First-principles data

With r2SCAN, we obtain for an O atom (bonded to 4 Zn; 3.27 Å from the defect) at interstitial H (charge -1; as H on metal; nearest metals Zn at 1.7 Å, Zn at 1.8 Å, Zn at 2.2 Å, Zn at 2.7 Å and Zn at 2.7 Å) in amorphous In-Zn oxide (In:Zn = 1:5) (remark: not checked against measurements; a learned potential made the glass; usually not the lowest form at this charge; without the cell's charged background, about 0.2 eV higher per unit of positive charge; with the core hole its sign may differ) an initial-state O 1s binding energy relative to the average for oxygen in the defect-free film of -0.11 eV and an initial-state chemical shift of the O 1s XPS binding energy from the same atom's defect-free value of -0.04 eV.
With r2SCAN, we obtain for an O atom (bonded to 3 Ga; 3.60 Å from the defect) at an O vacancy (charge 0; the missing O was bonded to 3 Ga and 1 Zn; nearest metals Ga at 1.6 Å, Ga at 1.8 Å, Ga at 2.1 Å, Zn at 2.7 Å and Ga at 3.5 Å) in amorphous Ga-Zn oxide (Ga:Zn = 5:1) (remark: not checked against measurements; a learned potential made the glass; with the core hole its sign may differ) an initial-state O 1s binding energy relative to the average for oxygen in the defect-free film of -0.05 eV and an initial-state chemical shift of the O 1s XPS binding energy from the same atom's defect-free value of 0.05 eV.
Calculations on an O atom (bonded to 2 In and 2 Zn; 2.73 Å from the defect) at interstitial H (charge -1; as H on metal; nearest metals Zn at 1.9 Å, In at 1.9 Å, Zn at 2.1 Å, Zn at 2.2 Å and In at 3.4 Å) in amorphous 2:1:3 indium-gallium-zinc oxide with r2SCAN (remark: not checked against measurements; a learned potential made the glass; usually not the lowest form at this charge; includes a lasting rearrangement of the glass; without the cell's charged background, about 0.2 eV higher per unit of positive charge; with the core hole its sign may differ) yield an initial-state O 1s binding energy relative to the average for oxygen in the defect-free film of 0.47 eV and an initial-state chemical shift of the O 1s XPS binding energy from the same atom's defect-free value of -0.10 eV.
With r2SCAN, we obtain for an O atom (bonded to 3 In and 1 Ga; to 2 In and 1 Ga without the defect; 2.39 Å from the defect) at interstitial H (charge -1; as H on metal; nearest metals Ga at 1.8 Å, In at 2.1 Å, In at 2.3 Å, In at 3.0 Å and Ga at 3.3 Å) in amorphous In-Ga oxide (In:Ga = 1:1) (remark: not checked against measurements; a learned potential made the glass; usually not the lowest form at this charge; without the cell's charged background, about 0.2 eV higher per unit of positive charge; with the core hole its sign may differ) an initial-state O 1s binding energy relative to the average for oxygen in the defect-free film of -0.24 eV and an initial-state chemical shift of the O 1s XPS binding energy from the same atom's defect-free value of -0.31 eV.
With r2SCAN, we obtain for an O atom (bonded to 3 In and 1 Ga; 2.39 Å from the defect) at interstitial H (charge -1; as H on metal; nearest metals In at 1.8 Å, In at 2.0 Å, In at 2.1 Å, Ga at 3.2 Å and In at 3.5 Å) in amorphous In-Ga-O with In:Ga = 2:1 (remark: not checked against measurements; a learned potential made the glass; usually not the lowest form at this charge; without the cell's charged background, about 0.2 eV higher per unit of positive charge; with the core hole its sign may differ) an initial-state O 1s binding energy relative to the average for oxygen in the defect-free film of 0.25 eV and an initial-state chemical shift of the O 1s XPS binding energy from the same atom's defect-free value of -0.23 eV.
Calculations on an O atom (bonded to 1 Ga and 3 Zn; 3.57 Å from the defect) at interstitial H (charge +1; as a hydroxyl; nearest metals Zn at 2.3 Å, Ga at 2.6 Å, Ga at 2.7 Å, In at 2.9 Å and Zn at 2.9 Å) in amorphous 1:1:4 indium-gallium-zinc oxide with r2SCAN (remark: not checked against measurements; a learned potential made the glass; without the cell's charged background, about 0.2 eV higher per unit of positive charge; with the core hole its sign may differ) yield an initial-state O 1s binding energy relative to the average for oxygen in the defect-free film of -0.19 eV and an initial-state chemical shift of the O 1s XPS binding energy from the same atom's defect-free value of -0.10 eV.
With r2SCAN, we obtain for an O atom (bonded to 2 In and 1 Ga; 2.74 Å from the defect) at an O vacancy holding one H (charge +1; as H on metal; the missing O was bonded to 2 In and 1 Ga; nearest metals In at 1.9 Å, In at 2.1 Å, Ga at 2.8 Å, Zn at 3.3 Å and Ga at 3.4 Å) in amorphous 1:3:2 indium-gallium-zinc oxide (remark: not checked against measurements; a learned potential made the glass; without the cell's charged background, about 0.2 eV higher per unit of positive charge; with the core hole its sign may differ) an initial-state O 1s binding energy relative to the average for oxygen in the defect-free film of -0.27 eV and an initial-state chemical shift of the O 1s XPS binding energy from the same atom's defect-free value of 0.31 eV.
With r2SCAN, we obtain for an O atom (bonded to 1 In, 2 Ga and 1 Zn; 2.75 Å from the defect) at an O vacancy with one H 2.9 Å away (charge -1; as H on metal; the missing O was bonded to 1 In and 2 Ga; the metals nearest to the vacant site are Ga at 1.4 Å, Ga at 1.6 Å, In at 2.2 Å, Ga at 2.8 Å and Ga at 3.5 Å) in amorphous 2:3:1 indium-gallium-zinc oxide (remark: not checked against measurements; a learned potential made the glass; metals trap two of the electrons, and in HSE06 such forms are almost never as stable as charge +1; without the cell's charged background, about 0.2 eV higher per unit of positive charge; with the core hole its sign may differ) an initial-state O 1s binding energy relative to the average for oxygen in the defect-free film of 0.32 eV and an initial-state chemical shift of the O 1s XPS binding energy from the same atom's defect-free value of -0.09 eV.